DFT results

* H interstitial in an Ru(0001)-electroded amorphous HfO₂ stack, 3.2 Å into the electrode, measured from interface 1, 10.5×10¹³/cm²: LAK (remark: one site in one model) Bader charge of the H atom -0.31 e
* gaseous CH3CH2CHCH2, 10 Pa in 100 Pa of N2: unimolecular rate theory on r2SCAN-D4//PBE0-D3(BJ) (remark: the same calculation in ωB97M-V missed its lab check on main-group rates; faster routes may be missing) log10 of an upper bound on the total one-step unimolecular decomposition rate in s⁻¹ (100 °C) -19.6, log10 of an upper bound on the total one-step unimolecular decomposition rate in s⁻¹ (200 °C) -11.6, log10 of an upper bound on the total one-step unimolecular decomposition rate in s⁻¹ (300 °C) -6.4, log10 of an upper bound on the total one-step unimolecular decomposition rate in s⁻¹ (400 °C) -2.8, temperature at which an upper bound on the total one-step unimolecular decomposition rate reaches 0.01 s⁻¹ 430 °C
* α-Al₂O₃ (0001), hydroxylated to 15.3 bridging OH per nm², with 1.5 HF adsorbed per nm², reaction HF(g) → HF(surface, split or whole), 1.37 nm² slab cell: r2SCAN+rVV10 (remark: not checked against measurements; a rebuilt layer, which a real surface needn't reach) mean reaction energy (from zero up to this coverage) -1.37 eV, mean reaction energy (from 0.7 per nm² up to this coverage) -1.36 eV
* gas-phase ion-pair formation e⁻ + SiMe2(nBu) → SiMe2⁻ + nBu⁺ (rearranged) + e⁻: CCSD(T)//ωB97X-D3(BJ) (remark: not checked against measurements) thermochemical threshold energy at 0 K 9.21 eV
* the reaction Si2H6* + I* → SiH3SiH2* + HI* on Si-terminated hexagonal MoSi2(10-11): rev-vdW-DF2 (remark: this method missed its lab check; the surface itself rearranges) activation barrier from the separately adsorbed reactants 1.47 eV
* O vacancy with added NH near the interface of amorphous Al₂O₃ on amorphous InGaZn₄O₇, within non-crystalline Al₂O₃, 0.1 Å from interface no. 1: HISS (remark: one site in one model; shallow levels aren't counted; the passivant doesn't stay bonded at the defect; includes a wider rearrangement of the stack) stable charge with the Fermi level at the VBM of amorphous InGaZn4O7 2 e, stable charge with the Fermi level at the CBM of amorphous InGaZn4O7 0.00 e
* Si(111) with a full layer of H, one on each top Si atom, etch step (*Si)GeH3 → *SiH + GeH2(g) (GeH2 leaving), 1.15 nm² slab cell: rev-vdW-DF2//r2SCAN+rVV10 (remark: r2SCAN+rVV10 missed its lab check on barriers; a lower path may exist; the products lie above the transition state; the saddle covers only part of the step) activation barrier 1.34 eV, overall barrier (largest rise from any state to a later one, desorption included) 2.01 eV
* anti-aligned bilayer SnSe₂ under interlayer sliding (initial stacking AbC AcB, final stacking AbC BaC), anion sites in capitals, lowest plane first, at a biaxial strain of -4%: rev-vdW-DF2 (remark: not checked against measurements; sensitive to the choice of valence shells) energy of a shear domain wall (Frenkel-Kontorova model) 0.753 eV/nm, energy of a tensile domain wall (Frenkel-Kontorova model) 1.278 eV/nm, width of a tensile domain wall (Frenkel-Kontorova model) 6.16 nm
* reaction Ru(PF3)5(g) + 15/2 H2(g) + 5 NH3(g) → Ru(s) + 5/2 N2(g) + 5 PH3(g) + 15 HF(g): rev-vdW-DF2 (remark: this method missed its lab check, putting depositions too far uphill) electronic reaction energy 13.52 eV, reaction free energy with each gas at 1 bar (200 °C) 5.82 eV, reaction free energy with each gas at 1 bar (300 °C) 4.34 eV, reaction free energy with each gas at 1 bar (400 °C) 2.87 eV
* beta-carborundum, Na on the Si site (Na_Si), chemical potentials referenced to the elemental phases: HSE06 (remark: not checked against measurements) formation energy with Fermi level in mid gap 7.61 eV, most stable charge with Fermi level in mid gap 0.00 e, formation energy with Fermi level at valence band top (charge 0) 7.61 eV, formation energy with Fermi level at valence band top (charge -1) 9.25 eV, formation energy with Fermi level at valence band top (charge -2) 11.18 eV
* methylated amorphous SiO2 (a model of SiOCH), with 2.8 Si-CH3 and 1.4 OH per nm², carrying the product of O-H* + Ru(C6H6)(chd) → O-Ru(C6H6)(chd·H)*, reaction Ru(C6H6)(chd·H)* + H2 → Ru(chd·H)(H2)* + C6H6 (with further changes of bonds), in-plane cell area 1.45 nm²: ωB97M-V//r2SCAN+rVV10 (remark: not checked against measurements; a lower path may exist; one patch of a glass that a learned potential made; the slab may have a lower form) activation barrier (from the adsorbed state) 1.24 eV, transition-state energy (relative to the separated reactants) 1.15 eV
* bare Cu(111) surface relative to amorphous SiO₂ with 4.1 OH nm⁻², initial uptake of HfI4 after the inhibitor pyridine (100 Pa; a full layer wherever it stays), precursor pressure of 10 Pa: transition-state theory on optB88-vdW//r2SCAN+rVV10 (no better than guessing on published processes) (remark: r2SCAN+rVV10 missed its lab check on sticking probabilities; first steps on ideal surfaces, not a film's selectivity; one patch of a glass that a learned potential made; the reference surface relaxed to a lower form; the slab has a lower form; this approach missed its lab check on selectivity; uptake on Cu(111) is rough) log10 of the uptake rate on Cu(111) over that on SiO2 (150 °C) 0.0, log10 of the uptake rate on Cu(111) over that on SiO2 (250 °C) 0.0, log10 of the uptake rate on Cu(111) over that on SiO2 (350 °C) -0.8
* nitrided SiO₂ film on the Si(110) substrate, Si atom (bonded to 4 O at 1.60 to 1.63 Å; 2.4 Å into the amorphous SiO2 from the interface) in a stack: HSE06 (remark: one small model of the interface) intrinsic-atomic-orbital (IAO) charge of Si (ground state) 1.83 e
* monoclinic HfZrO₄ (hafnium zirconate) (space group Pc), Al on the Zr site (Al_Zr), polar orthorhombic phase, Hf and Zr in alternate (001) planes, charge +1, spin 1, about C1 symmetry, nucleus: Al with 6 O at 1.90 to 2.03 Å, part of the defect, 1.95 Å from the atom with the most spin: PBEsol on HSE06 geometries (remark: a lower, rearranged state exists; the isotropic part lacks core polarization) isotropic ²⁷Al hyperfine coupling a -17.7 MHz, axial ²⁷Al hyperfine coupling b (A∥ = a + 2b) -0.18 MHz
* ZnO (zinc monoxide), complex formed by Na on the Zn site and an O vacancy defect (Na_Zn–Vac_O), charge +1, atom: Na with 3 O at 2.15 to 2.18 Å, part of the defect: HSE06 ΔSCF on r2SCAN geometries (remark: such values missed their lab check, which had only other elements) core-level Na 1s binding-energy shift (relative to Na on Zn's site at charge -1) 1.99 eV
* the gas-phase reaction Ge(NMe2)(OH)3 → Ge(OH)3 + NMe2: a collision-limit estimate on r2SCAN-D4//PBE0-D3(BJ) (remark: not checked against measurements) log10 of an upper bound on the high-pressure rate constant in s⁻¹ (200 °C) -11.3, log10 of an upper bound on the high-pressure rate constant in s⁻¹ (300 °C) -5.9, log10 of an upper bound on the high-pressure rate constant in s⁻¹ (400 °C) -2.1